Task: estimate the HSE06 on r²SCAN geometries result for an O atom (bonded to 2 In and 1 Ga at 1.88 to 2.20 Å) in low-density a-InGaZnO4 (ρ = 4.75 g/cm³) (defect-free, quenched sample 2) (remark: such values missed their lab check; a learned potential made the glass).
Answer: electric quadrupole coupling constant C_Q of the O-17 nucleus 5.35 MHz